Calculated properties

HSE06 run on CdGa2SiAs4 in I-42m finished: volume = 23 Å³ per atom